Calculated properties

Ga2NP (space group P3m1) | GGA-PBEsol | mean density of states in a window of roughly ±0.2 eV centred on E_F: 0.086 states/eV per atom
AlB2-type VB2 | GGA-PBE | lattice parameter along the a axis: 2.997 Å | lattice parameter c: 3.028 Å | mass density: 5.117 g cm⁻³ | ⟨d_NN⟩: 1.920 Å | shortest B–neighbor distance in the first coordination shell: 1.730 Å | d_max from B to its first coordination shell: 1.730 Å [observed: a = 2.998, c = 3.055 Å (C32 (AlB2 type)), density 5.07 g/cm³ (hexagonal, theoretical density)]